First-principles data

When Ni3Cu4 [I4/mmm, tetragonal] is calculated with r²SCAN (remark: the magnetic order is undecided), the total magnetic moment per atom is 0.2 Bohr magnetons per atom.

When Mg4Ga2N [I41/amd, tetragonal] is calculated with r²SCAN, the total magnetic moment per atom is 0.0 Bohr magnetons per atom.

We ran r²SCAN on Hg3SeS2 [Cc] and found that its total magnetic moment per atom is 0.0 Bohr magnetons per atom.

We ran GGA-PBEsol on Sc6SbSe5 [C2/m] and found that its total magnetic moment per atom is 0.0 Bohr magnetons per atom.

When HgSnS [P21/m, monoclinic] is calculated with HSE, the total magnetic moment per atom is 0.0 Bohr magnetons per atom.

We ran r²SCAN on HfZr3C4 [Pm-3m, cubic] and found that its total magnetic moment per atom is 0.0 Bohr magnetons per atom.

We ran r²SCAN on Pb3SnO8 [P3221] and found that its total magnetic moment per atom is 0.0 Bohr magnetons per atom.

When AsTeS2 [P1, triclinic] is calculated with r²SCAN+D4, the total magnetic moment per atom is 0.0 Bohr magnetons per atom.

We ran HSEsol on Ag2CuPTe4 [I-42m, tetragonal] and found that its total magnetic moment per atom is 0.0 Bohr magnetons per atom.

When Ti4CoAg [P4/mmm, tetragonal] is calculated with r²SCAN (remark: the magnetic order is undecided), the total magnetic moment per atom is 0.1 Bohr magnetons per atom.

When BaBi2Nb2O9 [I4/mmm] is calculated with r²SCAN+rVV10, the total magnetic moment per atom is 0.0 Bohr magnetons per atom.

When Rb2LiScCl6 [Fm-3m, cubic] is calculated with r²SCAN+rVV10, the total magnetic moment per atom is 0.0 Bohr magnetons per atom.

We ran r²SCAN+rVV10 on Nd2MgSb4 [P-4m2] (remark: 4f moments left out) and found that its total magnetic moment per atom is 0.0 Bohr magnetons per atom.

When Sn2O(PO4)2 [C2/m, monoclinic] is calculated with r²SCAN, the total magnetic moment per atom is 0.0 Bohr magnetons per atom.

We ran r²SCAN on ZnCN2 [R-3m] and found that its total magnetic moment per atom is 0.0 Bohr magnetons per atom.

We ran GGA-PBEsol on YCu2Ge2 [I4/mmm, tetragonal] and found that its total magnetic moment per atom is 0.0 Bohr magnetons per atom.

When Gd4O4Se3 [Cm, monoclinic] is calculated with r²SCAN, the total magnetic moment per atom is 0.0 Bohr magnetons per atom.

We ran GGA-PBEsol on KCo4Sb12 [Im-3, cubic] and found that its total magnetic moment per atom is 0.0 Bohr magnetons per atom.

We ran HSE on Ba2Ca2Bi2S [I4/mmm, tetragonal] and found that its total magnetic moment per atom is 0.0 Bohr magnetons per atom.

When La6IrO12 [R-3, rhombohedral] is calculated with r²SCAN (remark: the magnetic order is undecided), the total magnetic moment per atom is 0.2 Bohr magnetons per atom.

We ran GGA-PBEsol on NdAuGa3 [I4mm] (remark: 4f moments left out) and found that its total magnetic moment per atom is 0.0 Bohr magnetons per atom.

When HoTaC2 [R-3m, rhombohedral] is calculated with GGA-PBEsol (remark: 4f moments left out), the total magnetic moment per atom is 0.0 Bohr magnetons per atom.

We ran r²SCAN on SmPdGa3 [I-4m2] (remark: 4f moments left out) and found that its total magnetic moment per atom is 0.0 Bohr magnetons per atom.

We ran r²SCAN on AuBe5-type HfNi5 and found that its total magnetic moment per atom is 0.2 Bohr magnetons per atom.

When PbSnTeSe [R3m] is calculated with r²SCAN, the total magnetic moment per atom is 0.0 Bohr magnetons per atom.

We ran r²SCANh on GeV3O9 [C2/c] (remark: the magnetic order is undecided) and found that its total magnetic moment per atom is 0.1 Bohr magnetons per atom.

We ran HSE on LaTa7O19 [P-6c2, hexagonal] and found that its total magnetic moment per atom is 0.0 Bohr magnetons per atom.

When Th2Ge3Sb [Amm2, orthorhombic] is calculated with r²SCAN, the total magnetic moment per atom is 0.0 Bohr magnetons per atom.

When Cu3POSe3 [Cm, monoclinic] is calculated with HSE, the total magnetic moment per atom is 0.0 Bohr magnetons per atom.

When YScZn [Pnma, orthorhombic] is calculated with r²SCAN+rVV10, the total magnetic moment per atom is 0.0 Bohr magnetons per atom.

We ran r²SCAN on BaCuTeF [P4/nmm, tetragonal] and found that its total magnetic moment per atom is 0.0 Bohr magnetons per atom.

We ran r²SCAN+U+rVV10 on Cs2KMoBr6 [Fm-3m] and found that its total magnetic moment per atom is 0.0 Bohr magnetons per atom.